CCSD(T)//ωB97X-D3(BJ) gives the protolytic elimination of H2 from GeH(NH2)3 + NH3 to form Ge(NH2)4 in the gas phase (remark: the same calculation in ωB97M-V missed its lab check on activation energies; its basis overbinds saddles with such heavy atoms, so the barrier is probably too low) an activation enthalpy at 298 K (from separated reactants, singlet path) of 160.6 kJ/mol.
DD-PBE0 on HSE06 geometries predicts that a S-for-C substitution neighboring a missing Si atom (S_{C}–v_{Si}) in 4H-silicon carbide (space group P6_3mc) (4H polytype, charge +1, spin 3/2, on the hexagonal site of Si and the quasi-cubic site of C, about Cs symmetry, nucleus: Si with 4 C at 1.85 to 1.90 Å, 1.85 Å from the atom with the most spin, mean of 2 alike) (remark: a state with opposed spins is lower; the ground state is unsure) has a net spin on the atom (in its Voronoi cell) of 0.013 electrons.
r2SCAN+rVV10//rev-vdW-DF2 gives the reaction Ti(cyclo[CCHCHCHCH])(CH3)2(Cp)* → Ti(CH3)2(Cp)* + cyclo[CCHCHCHCH]* on Si-terminated TiSi(210) (axes b < c < a) (remark: this method puts whole depositions too far uphill; an adsorbate's ring lies on the surface, and has nearly left its metal) a reaction energy (each species adsorbed separately) of -0.68 eV.
DFT-HSE06 gives an Al-for-Ti substitution neighboring interstitial H (Al_{Ti}–H_{i}) in rutile titanium dioxide (space group P4_2/mnm) (charge -1, spin 1/2, about C1 symmetry, nucleus: Ti with 6 O at 1.97 to 2.04 Å, with the most spin) (remark: hardly checked against measurements for such a metal; much of the isotropic part may be the PAW potential's error; the orbital term is left out, and may be large) an isotropic ⁴⁷Ti hyperfine coupling a of 29.7 MHz.
LAK on r2SCAN geometries gives an O atom (bonded to 1 In and 3 Zn; 3.48 Å from the defect) at an O vacancy (charge +2; the missing O was bonded to 1 In, 1 Ga and 2 Zn; nearest metals Zn at 1.9 Å, Zn at 2.2 Å, Ga at 2.4 Å, In at 2.6 Å and Zn at 3.1 Å) in amorphous oxide with a metal composition of In:Ga:Zn = 5:1:6 (remark: such values missed their lab check; a learned potential made the glass) a quadrupole coupling C_Q of ¹⁷O of 1.28 MHz.
r2SCAN molecular dynamics gives one impact of a neutral 5 eV F atom on clean TiN(100) (incident along the normal, aimed at a point 0.1 Å from the highest Ti atom, on a line that passes 0.10 Å from Ti 0.2 Å below the top and 0.10 Å from N 2.2 Å below the top, slab at 0 K, depths below the host's highest atom, negative above it) (remark: the total energy wasn't well conserved; one trajectory, not a mean) a kinetic energy of the slab (at 77.3 fs) of 2.47 eV and a kinetic energy of the slab (at 119.4 fs) of 2.06 eV.
PBEsol ΔSCF on HSE06 geometries gives a Zn atom (bonded to 3 O at 2.00 to 2.07 Å and 1 S at 2.56 Å; bonded to the added S; 2.7 Å into the amorphous InGaZnO4 from the interface) at an O vacancy with added S (charge 0; 1.5 Å into the amorphous InGaZnO4 from the interface) in a stack of a-SiO2 on a-InGaZnO4 (remark: atoms' shifts narrowly missed their lab check; one small model of the interface) a core-level Zn 2p binding-energy shift (relative to the same atom without the defect) of -0.10 eV, an initial-state part of the Zn 2p shift (relative to the same atom without the defect) of 0.05 eV and a final-state (screening) part of the Zn 2p shift (relative to the same atom without the defect) of -0.15 eV.
HSE06 on r2SCAN geometries gives an O atom (bonded to 2 In and 2 Zn; 2.98 Å from the defect) at interstitial H (charge +1; as a hydroxyl; nearest metals Ga at 2.6 Å, In at 2.7 Å, In at 2.7 Å, Zn at 3.2 Å and Ga at 3.2 Å) in amorphous oxide with a metal composition of In:Ga:Zn = 2:3:1 (remark: such values missed their lab check; a learned potential made the glass; includes a lasting rearrangement of the glass) a quadrupole coupling C_Q of ¹⁷O of -1.89 MHz.
DFT-r2SCAN predicts that He migration by the interstitial mechanism in TiAlN2 (space group I41/amd) (at the highest saddle for diffusion in three dimensions, He next to 1 Al and 1 N, host Al displaced off the lattice sites) has a vibrational energy ħω of He in the fixed host (lower of two modes across the path) of 57 meV and a vibrational energy ħω of He in the fixed host (higher of two modes across the path) of 218 meV.
r2SCAN-D4/SMD//B3LYP-D4 with no outer waters gives the substitution of NH2OH for H2O in aqueous [Fe(NH2OH)(H2O)5]²⁺ to form [Fe(NH2OH)2(H2O)4]²⁺ (ligand, in any protonation state: hydroxylamine) (remark: the same calculation in ωB97M-V/SMD missed its lab check; the method's mean absolute error on like measurements is 10.1 log units) a log10 of the binding constant at 25 °C of 3.4.
r2SCAN+rVV10 gives tetragonal (P42/nmc) HfO2 with La on 6.25% of the cation sites and P on 6.25% of the cation sites (stress-free, one quasi-random Hf28La2P2O64 cell) (remark: the tetragonal cell is distorted, and is tetragonal only on average) an effective coordination number of La of 7.7, a mean bond length of La of 2.423 Å, an effective coordination number of Hf of 6.3, a mean bond length of Hf of 2.123 Å, an effective coordination number of P of 4.0 and a mean bond length of P of 1.559 Å.
TASK on r2SCAN+rVV10 geometries gives the short-circuited Pt/PbTiO3/Pt heterostructure (tetragonal P4mm film, all layers (001)-oriented) (17 cation planes thick, ending in TiO2, fcc Pt strained to fit the film, abrupt single-domain model, with Al in place of all the outermost cations at its top interface, polarized toward the top interface) (remark: not checked against measurements; carriers spilled into the film in r2SCAN+rVV10, so barriers and fields reflect a pinned band edge, not the interface) an out-of-plane electric field in the film (negative if it opposes the polarization) of -3.4 MV/cm.